First-principles data

Q: What does HSE06 give for rhombohedral Ba₁₅CaZr₄Ti₁₂O₄₈ (R3m)?
A: The net moment is 0.00 μB/atom.

Q: What does r2SCAN+rVV10 give for tetragonal Ga₄SnSb₂Te (I4̄2m)?
A: The density is 5.51 g/cm³, the energy above competing phases is 21 meV/atom and the cohesive energy is 3.15 eV/atom.